Computed values

| crystal | space group | system | functional | surface energy σ [J m-2] |
|---|---|---|---|---|
| monoclinic LaMoO4(11-1) | C2/c | - | r2SCAN | 0.86 |
| cubic SrMg3Cd12Te16(110) | I-43m | - | r2SCAN | 0.28 |
| orthorhombic Sr23Hf4RuO32(310) | Cmmm | - | r2SCAN | 1.01 |
| trigonal Ti3NbAl2C2(10-10) | P3m1 | - | r2SCAN | 2.11 |
| orthorhombic Ca3Ag3Zn8(010) | Immm | - | r2SCAN+rVV10 | 1.09 |
| rhombohedral ScInTe2(10-14) | R-3m | - | r2SCAN | 0.27 |
| orthorhombic Li2CdSnS4(110) | Pmn21 | - | r2SCAN | 0.34 |
| Ti5Ir3 | P4/mmm | (104) surface | r2SCAN | 2.14 |
| MnIrAl2 | P4/mmm | (101) surface | r2SCAN | 1.98 |
| orthorhombic Pd3Ag4(001) | Immm | - | r2SCAN | 1.25 |
| orthorhombic LaTh2As3(010) | Immm | - | r2SCAN+rVV10 | 0.97 |
| monoclinic Cu6Al5(010) | Cm | - | r2SCAN | 1.33 |